Simulation summary

Q: What does PBEsol+DMFT give for AuRh (I4$_{1}$/amd, #141) (keeping the RhPt lattice)?
A: The largest long-lived d-shell local moment in the paramagnetic state is 0.297 μ_B, the maximum equal-time d-shell moment is 1.264 μ_B and the m*/m$_{band}$ is 1.325.

Q: What does PBEsol+DMFT give for TiScB$_{4}$ (P6/mmm, #191)?
A: The largest long-lived d-shell local moment in the paramagnetic state is 0.067 μ_B, the maximum equal-time d-shell moment is 1.539 μ_B and the m*/m$_{band}$ is 1.044.

Task: estimate the PBEsol+DMFT result for PbSn$_{3}$Co$_{2}$ (Fmm2, #42) (at 8 GPa).
Answer: largest long-lived d-shell local moment in the paramagnetic state 0.168 μ_B, maximum equal-time d-shell moment 1.377 μ_B and m*/m$_{band}$ 1.340

Q: What does PBEsol+DMFT give for ZrV3C4 (Pm-3m)?
A: The largest long-lived d-shell local moment in the paramagnetic state is 0.172 μ_B, the maximum equal-time d-shell moment is 1.739 μ_B and the m*/m$_{band}$ is 1.188.

Task: estimate the PBEsol+DMFT result for VLiTe$_{2}$ (P6$_{3}$/mmc, #194).
Answer: largest long-lived d-shell local moment in the paramagnetic state 0.445 μ_B and maximum equal-time d-shell moment 2.095 μ_B

Task: estimate the PBEsol+DMFT result for corundum-type V2O3 (R-3c).
Answer: largest long-lived d-shell local moment in the paramagnetic state 1.618 μ_B, maximum equal-time d-shell moment 2.058 μ_B and m*/m$_{band}$ 4.778

Task: estimate the PBEsol+DMFT result for TiSiC2 (P-4m2) (+2% uniaxial strain along [001]).
Answer: largest long-lived d-shell local moment in the paramagnetic state 0.000 μ_B and maximum equal-time d-shell moment 1.461 μ_B

Q: What does PBEsol+DMFT give for Sn$_{4}$Cu$_{2}$Fe (I4/mmm, #139)?
A: The largest long-lived d-shell local moment in the paramagnetic state is 0.579 μ_B, the maximum equal-time d-shell moment is 1.855 μ_B and the m*/m$_{band}$ is 1.425.